Simulation summary

* (0001) surface of α-Al2O3, hydroxylated with 15.3 bridging OH per nm², reaction O-H* + O-Ta(OH)4* → (O)2Ta(OH)3* + H2O (condensation; following O-H* + TaCl5 → O-TaCl4* + HCl and then O-TaCl4* + H2O → O-TaCl3(OH)* + HCl and then O-TaCl3(OH)* + H2O → O-TaCl2(OH)2* + HCl and then O-TaCl2(OH)2* + H2O → O-TaCl(OH)3* + HCl and then O-TaCl(OH)3* + H2O → O-Ta(OH)4* + HCl; the grafted Ta is bonded to one O and two OH of the surface), cell area 1.37 nm²: r2SCAN+rVV10 (remark: charges from the smooth valence density) net Bader charge of the reacting H at the TS 0.64 e, net Bader charge of the reacting Ta at the TS 2.96 e
* gas-phase dissociative ionization e⁻ + As(NHMe)3 → As(NHMe)2 + NHMe⁺ (rearranged) + 2 e⁻: PBE0-D3(BJ)//ωB97X-D3(BJ) (remark: not checked against measurements) 0 K thermochemical threshold energy 8.73 eV
* surface site with coordination number 5 on α-AlF3(01-12), ligand transfer F* + HCl → Cl* + HF, which hands Cl to a top Al atom (originally bonded to 5 F), 1.92 nm² supercell: r2SCAN+rVV10 (remark: this method missed its lab check on barriers; no saddle was found; the ligand ends on another atom) forward activation barrier starting from the adsorbed reactant 1.47 eV
* Zn-substituted wurtzite BeO (16.7% cation-site substitution), zero external stress, random alloy modelled by one Be40Zn8O48 SQS: HSE06 on r2SCAN+rVV10 geometries (remark: this method missed its lab check) computed band gap (counting any defect levels) 6.74 eV
* amorphous InGa3Zn2O8 capped with amorphous HfO2, O atom (bonded to 2 Ga at 1.89 to 1.96 Å, 1 In at 2.14 Å and 1 Zn at 2.22 Å; 3.6 Å from the defect's centre; 2.6 Å into the amorphous InGa3Zn2O8 from the interface) at an O vacancy with 2 N in place of 2 O beside it (charge +6; 0.5 Å into the amorphous InGa3Zn2O8 from the interface) in a stack: HSE06 ΔSCF (remark: atoms' shifts narrowly missed their lab check; one small model of the interface; includes a wider rearrangement of the stack; an unsure alignment; atoms move off their sites; the defect has rebonded away from its first site) O 1s binding energy shift relative to the average inside the defect-free amorphous InGa3Zn2O8 1.09 eV
* reactant complex (RC) for the ligand-exchange reaction ZrHF3 + BH3 → ZrH2F2 + BH2F in the gas phase, multiplicity: singlet: ωB97X-D3(BJ) order of the additional hydrogen-boron bond between the two reacting species from Mayer analysis 0.73, Hirshfeld group charge Q of the atoms originating from the first reactant 0.14 e
* clean (111) surface of aluminum, C atom (in C5H5; bonded to H and 2 C, and to Al of the surface) of the adsorbed product of the step RuCp2 → Ru(C5H5)* + C5H5*, at a coverage of 0.91/nm²: r2SCAN ΔSCF on r2SCAN+rVV10 geometries (remark: its lab check passed, but had no case like this; the product may have lower forms) C 1s binding energy (referenced to the Fermi level, calibrated to one measured line) 284.26 eV
* dissociation step *Mo(CH2CHCH2)(CO)2 → *Mo(CH2CHCH2)(CO) + *CO on the (111) facet of Mo: harmonic transition-state theory on rev-vdW-DF2 (remark: this method missed its lab check on barriers) log10 of the forward rate constant in s⁻¹ at 200 °C 12.0, log10 of the forward rate constant in s⁻¹ at 300 °C 12.2, log10 of the forward rate constant in s⁻¹ at 400 °C 12.3
* 2H-MoSe2 [P63/mmc], interstitial Pt: r2SCAN+rVV10 QTAIM charge of the Pt atom with the defect in the 0 charge state -0.19 e
* 4H-SiC [P63mc], P on Si's site next to vanadium (V, which isn't a vacancy) on Si's site, 4H polytype, charge 0, spin 1, on the quasi-cubic site of Si and the quasi-cubic site of Si, about C1 symmetry, nucleus: Si with 4 C at 1.85 to 1.90 Å, 3.09 Å from the atom with the most spin: PBEsol on HSE06 geometries Voronoi atomic spin population ρ 0.013 electrons
* titanium-doped wurtzite ZnO (4.17% of the cation sites) with 4.17% compensating cation vacancies, zero external stress, single Zn44Ti2O48 SQS cell, concerted ferroelectric switching via layered hexagonal geometry: DFT-LDA (remark: not checked against measurements) ferroelectric switching barrier 81.5 meV per formula unit, reaction energy of polarization switching, E_final − E_initial, without dopant rearrangement 0.0 meV per formula unit, Ps = ΔP/2 along the c axis 86.9 μC/cm2
* reconstructed β-Si3N4(0001) surface, free of adsorbates, one impact of a neutral 50 eV Ar atom, 30° off-normal incidence, trajectory 0.99 Å from N 1.7 Å beneath the top and 1.98 Å from Si 1.9 Å beneath the top, 0 K substrate, at the instant the projectile feels the largest force: RPBE on r2SCAN geometries (remark: not checked against measurements; one trajectory, not a mean) potential energy V (zero for the slab at rest with the projectile far away) 22.11 eV
* (101) surface of α-cristobalite SiO2 with a single-silanol density of 4.9 nm⁻², C atom (in a molecule with no bond to the surface; bonded to 2 H, C and P; one of 3 alike) of intact adsorbed PEt3, at a coverage of 0.61/nm²: PBEsol ΔSCF on r2SCAN+rVV10 geometries (remark: its lab check passed, but had no case like this) EB(C 1s) (adsorbate-free surface E_vac = 0, calibrated to one experimental line) 290.35 eV
* bare Ni(111), ordered monolayer of the thiol C8H18S (R-SH → RS* + ½ H2, R = octyl), 3.85 molecules per nm², 1 per cell: r2SCAN+rVV10 on rev-vdW-DF2 geometries (remark: not checked against measurements; uncertain by about 0.2 μB) change in spin moment of the ferromagnetic slab upon adsorption -0.2 μB per molecule
* amorphous In-Ga-Zn oxide (In:Ga:Zn = 5:1:6), O atom (neighbours Zn at 2.01 Å (which has 4 O), In at 2.09 Å (4 O), In at 2.24 Å (5 O), In at 2.28 Å (6 O); 2.61 Å from the defect) at an O vacancy (charge 0; the missing O was bonded to 3 In and 1 Zn; nearest metals Zn at 1.6 Å, In at 2.1 Å, In at 2.3 Å, In at 2.8 Å and In at 2.9 Å), 1 eV broadening, energy scale calibrated to ZnO's measured peak: LAK with a full core hole on r2SCAN geometries (remark: such values missed their lab check; a learned potential made the glass) O K-edge absorption threshold (taken at a cross-section of 0.25 Mb) 531.34 eV, center of gravity of the O K-edge absorption from 528 to 548 eV 538.24 eV, oxygen K-edge absorption peak energy (1st of 3 peaks) 533.5 eV, O K-edge photoabsorption peak location (no. 2 of 3) 541.3 eV, O K-edge XANES peak position (peak 3 of 3) 543.6 eV
* amorphous Ga-Zn mixed oxide with a molar Ga-to-Zn ratio of 2:1, O atom (bonded to 2 Ga and 1 Zn at 1.79 to 1.90 Å), pristine, quenched model 4: DFT (r2SCAN) (remark: such values missed their lab check; a learned potential made the glass) C_Q(¹⁷O) 5.53 MHz, η (EFG) 0.45
* chlorinated monoclinic HfO2(-111), with 9.2 Cl per nm², ligand transfer Cl* + Zn(CH3)2 → CH3* + ZnCl(CH3), which hands CH3 to a top Hf atom (originally bonded to 4 O and 3 Cl), 1.31 nm² cell: ωB97M-V//r2SCAN+rVV10 (remark: not checked against measurements; a far lower form of the product probably exists; includes the strain of a crowded layer) reaction energy from the separated reactants to the adsorbed products, before desorption 0.51 eV
* SiCl4* → SiCl3* + Cl* on Si-terminated CoSi2(111) with 9.0 Cl nm⁻² preadsorbed, supercell area of 1.12 nm²: rev-vdW-DF2 (remark: this method missed its lab check on clean surfaces' barriers; the surface itself rearranges; the barrier may be too high, as the path starts above the reactants' lowest state; the saddle has no imaginary mode on a rigid slab; the layer rearranges into a higher form than its reference, and a lower one may exist; may include a further rebuilding of the surface; the saddle is mainly another motion than the bond's breaking) activation energy (Ea) relative to the adsorbed reactant state 3.25 eV
* Si-O bond breaking by aqueous HF/H3PO4 etchant in the Si(CH3)2(OH)-OSiH3 cluster model of low-k carbon-doped oxide, associative mechanism, 3 additional explicit waters, preformed etchant complex at 1 mol/L: r2SCAN-D4/SMD//B3LYP-D4 (remark: this method missed its lab check) maximum Gibbs energy rise from the reactants or any minimum to a later transition state at 25 °C 62.8 kJ mol⁻¹, log10(k_Eyring/s⁻¹) per bond at 25 °C with 1 mol/L pre-associated etchant 1.8
* a-InGaZnO (In:Ga:Zn = 1:3:6), O atom (bonded to 1 Ga and 2 Zn; 2.77 Å from the defect) at an O vacancy (charge +2; the missing O was bonded to 1 Ga and 2 Zn; nearest metals Zn at 2.3 Å, Zn at 2.4 Å, Ga at 2.5 Å, Zn at 2.9 Å and Ga at 3.0 Å): DFT (r2SCAN) (remark: not checked against measurements; a learned potential made the glass; without the cell's charged background, about 0.2 eV higher per unit of positive charge; with the core hole its sign may differ) O 1s binding energy shift in the initial-state approximation, relative to the O mean in the pristine film -0.04 eV, defect-induced initial-state shift in the O 1s binding energy of the same atom 0.17 eV
* rutile tin dioxide, nitrogen-nitrogen pair (N_O–N_O), charge +2, spin 1, about C1 symmetry, nucleus: Sn with 5 O at 2.01 to 2.06 Å and 1 N at 2.34 Å, 2.34 Å from the atom with the most spin: PBEsol on HSE06 geometries (remark: the isotropic part lacks core polarization) Fermi contact term of the ¹¹⁹Sn hyperfine interaction -418 MHz, A_dip(¹¹⁹Sn) (A∥ = A_iso + 2A_dip) -22.6 MHz
* aqueous germanium–germanium bond oxidation in the Ge(GeH3)2(OH)–GeH3 cluster model of Ge with ClO⁻ as the oxidant, one-step oxidation, [etchant] = 1 M, 3 extra explicit H2O: ωB97M-V/C-PCM//B3LYP-D4 (remark: this method missed its lab check) ΔGRC relative to isolated reactants (T = 25 °C) 25.7 kJ mol⁻¹, Gibbs energy of the transition state relative to the separated reactants (2 Ge-O bonds form, Ge-Ge breaks and O-Cl breaks, 25 °C) 84.1 kJ/mol, free energy of the product complex with respect to the isolated reactants at 25 °C -327.5 kJ mol⁻¹
* regular Si–O bond near the interface in a HfO2/SiO2/Si(110) stack, 1.0 Å into the amorphous SiO2 from interface 1, the upper (110) face of Si against SiO2, total charge 0, reaction: among the atoms of Si-O + HF, a step that breaks O-H and F-H and forms O-H, Si-F, O-Hf and Si-F: hybrid DFT (HSE06) (remark: one path at one site in one model; a more direct path may be much lower; an end point may not be fully relaxed; not checked against measurements) apparent reaction barrier measured from the isolated neutral site and gaseous HF 1.00 eV
* dimerized Si0.5Ge0.5(100)-(2×1) with all dimer atoms singly capped by chlorine, etch step (*Si)GeCl3 + *Ge-Cl → *Si + *Ge + GeCl4(g) (GeCl4 leaving, with a neighbour's Cl; once the site has reacted with 2 Cl2), at the Ge that starts bonded to Cl at 2.18, Cl at 2.18, Cl at 2.19, Cl at 2.78 and Si at 2.53 Å, whose 2.53 Å bond breaks, 1.22 nm² cell: r2SCAN+rVV10 (remark: not checked against measurements; includes the strain of a crowded layer; may include the relief of strain in an etched pit; one random arrangement of the alloy) reaction energy to the pre-desorption adsorbed state -0.77 eV
* ZnSe (F-43m) with I on 6.25% of the Se sites (1.4×10²¹ cm⁻³), periodic array of neutral dopants, at the undoped r2SCAN lattice, no spin-orbit coupling: LAK on r2SCAN geometries (remark: not checked against measurements; the sampled k-points may miss some valleys) Fermi level relative to the conduction band minimum of the undoped host at the same electron concentration with a jellium background 1.235 eV
* single titanium adatom at an A-type step, with its square microfacet, on Co(0001): transition-state theory on r2SCAN+rVV10 with RPBE's prefactor (remark: this method missed its lab check on barriers; the prefactor is assumed, and may be tenfold off) hopping rate per path for step descent at 25 °C 0.030 s⁻¹, hopping rate per path for step descent at 100 °C 19 s⁻¹, hopping rate per path for step descent at 250 °C 29000 s⁻¹, hopping rate per path for step descent at 400 °C 1.7e+06 s⁻¹
* gas-phase reaction SnH3Cl + H2 → SnH4 + HCl: transition-state theory with Eckart tunneling on PBE0-D3(BJ)//ωB97X-D3(BJ) (remark: the same calculation in ωB97M-V missed its lab check on rates) log10 of the bimolecular rate constant in cm³/(molecule·s) at 100 °C (high-pressure limit) -35.9, log10 of the bimolecular rate constant in cm³/(molecule·s) at 200 °C (high-pressure limit) -30.8, log10 of the bimolecular rate constant in cm³/(molecule·s) at 300 °C (high-pressure limit) -27.3, log10 of the bimolecular rate constant in cm³/(molecule·s) at 400 °C (high-pressure limit) -24.9
* diamond cubic silicon, bismuth-sulfur pair (Bi_Si–S_Si), μ_tot(q = +1) = 0 μB, μ_tot(q = 0) = 1 μB: DFT (r2SCAN) (remark: it has rearranged away from the named sites; depends on the cell's size) ΔQ (+1/0) 0.55 amu^½ Å, maximum atomic displacement between charge states +1 and 0 0.06 angstrom
* amorphous In-Ga mixed oxide with a molar In-to-Ga ratio of 1:5, O atom (bonded to 1 In and 2 Ga; 2.82 Å from the defect) at interstitial H (charge +1; as a hydroxyl; nearest metals Ga at 2.4 Å, Ga at 2.5 Å, Ga at 2.9 Å, In at 3.0 Å and Ga at 3.1 Å): DFT (r2SCAN) (remark: not checked against measurements; a learned potential made the glass; includes a lasting rearrangement of the glass; without the cell's charged background, about 0.2 eV higher per unit of positive charge; with the core hole its sign may differ) O 1s binding energy shift in the initial-state approximation, relative to the O mean in the pristine film -0.22 eV, defect-induced initial-state shift in the O 1s binding energy of the same atom 0.05 eV
* Ti3SiC2 [P63/mmc], O migration by the interstitial mechanism, at rest O takes a site of C and pushes that atom out, in the fastest direction, within the (001) plane: r2SCAN + harmonic transition-state theory (remark: not checked against measurements; the lowest interstitial has a host atom off its site, which may take a high barrier to reach; most of the impurity would be trapped at vacancies, so a measured diffusivity would be lower; reaching this path from the most stable site may cost more) common logarithm of the diffusion constant in m² s⁻¹ at 100 °C -22.7, common logarithm of the diffusion constant in m² s⁻¹ at 400 °C -15.5, common logarithm of the diffusion constant in m² s⁻¹ at 800 °C -12.2, Arrhenius activation energy Ea of diffusion at 400 °C 1.19 eV, log10 D0 (D0 in m²/s, T = 400 °C) -6.6
* hydroxylated m-ZrO2(001) (7.5 μ-OH per nm²), band of the bend of OH bonded to two Zr (the 2nd highest in wavenumber of 4 such; 3 modes per cell) at the reacting site after the step O-H* + HfCl4 → O-HfCl3* + HCl, 1.1 nm² surface cell: rev-vdW-DF2 (remark: such values missed their lab check in r2SCAN+rVV10; the product may have lower forms) intensity-weighted mean harmonic frequency 722 cm⁻¹
* gaseous SiFClI, name: chlorofluoroiodosilyl radical: binary-encounter-Bethe (BEB) theory on G0W0 levels//ωB97X-D3(BJ) (remark: not checked against measurements) total electron-impact ionization cross section Q_ion(70 eV) 12.3 Å², total electron-impact ionization cross section Q_ion(100 eV) 11.7 Å², total electron-impact ionization cross section Q_ion(200 eV) 9.01 Å², total electron-impact ionization cross section Q_ion(500 eV) 5.18 Å², total electron-impact ionization cross section Q_ion(1000 eV) 3.12 Å²